| Crystal | System | Method | Remark | Shortest In-Mo distance from the solute [Å] | Shortest In-Ta distance from the solute [Å] | Bader charge of the In solute [e] | Hirshfeld magnetic moment of the In solute [μB] | Voronoi volume of the In solute [Å³] |
|---|---|---|---|---|---|---|---|---|
| In at the Mo(110)/TaN(0001) coincidence interface with Ta-terminated WC-type TaN | ground-state solute site, one solute per 1.05 nm² of interface, lattice-matched at 15:14 surface cells with a 0.4° twist, TaN strained by 1.4% and -0.7% | r²SCAN | an idealized interface, with no sites tried inside the TaN | 2.77 | 2.79 | -0.19 | 0.00 | 17.1 |